Computed values

Within HSE06, the TaRh2 (0 0 1) surface [Cmcm, no. 63] (7.8 Å film) is found to have a calculated band gap of 0.00 eV.

Within PBEsol+DMFT, a (001) film of Fe5Co6Al (about 12 Å thick ({110} on the underlying cubic axes), with Ir for the outermost Co) is found to have a largest lasting moment of a d shell in the paramagnet of 2.549 μB and a largest instantaneous moment of a d shell of 2.782 μB.

Within vdW-DF2, Mg5Hf3 [P4/mmm] (remark: doubtful: it relaxed to a cell whose proportions differ from the given one's by over 8%) is found to have a density of states within about 0.4 eV of the Fermi level of 0.693 states/eV per atom.

Within PBEsol, an Y dopant on a Mn site in L12 MnNi3 [Pm-3m] (1 in every 8 substituted) is found to have a density of states within about 0.4 eV of the Fermi level of 1.127 states/eV per atom, a spin polarisation near the Fermi level of 13.58 %, a net spin moment of the cell of 32.37 μB and a largest spin moment on one atom of 3.134 μB.

Within HSE06, Nb3WMo2 [Cm] is found to have a density of states within about 0.2 eV of the Fermi level of 0.525 states/eV per atom.

Within PBEsol, Mn3CrFe3Co4Si5 [R3m, no. 160] (remark: doubtful) is found to have a calculated band gap of 0.00 eV.

Within LDA, Pb7S3Se4 [C2/m, no. 12] (remark: doubtful: the gap is so narrow that the bands may be inverted) is found to have a hole mass (harmonic mean over directions) of 0.101 m_e.

A neutral vacancy on the Cl sublattice (V_Cl) in KAcCl4 [P4/mmm, no. 123] (24-atom cell) was studied in PBEsol, where its net spin moment of the cell equals 1 μB and its largest spin moment on one atom equals 0.073 μB.

Within PBEsol, the copper disulphide (11-20) surface [R-3m, no. 166] (12.7 Å film) is found to have a surface energy of 0.54 J/m2.

the RuCoNi (1 0 0) surface [I4mm, no. 107] (10.2 Å film) was studied in r2SCAN, where its work function equals 4.47 eV.

the La5Cu4Zn (1 1 0) surface [P4/mmm, no. 123] (5.1 Å film) was studied in r2SCAN, where its mean distance to the nearest neighbour equals 2.845 Å, its distance between the film's outermost nuclei equals 2.975 Å and its shortest distance between two atoms equals 2.809 Å.

Within HSE06, the AgTlO2 (11-20) surface [R-3m, no. 166] (3.4 Å film) is found to have a calculated band gap of 1.88 eV.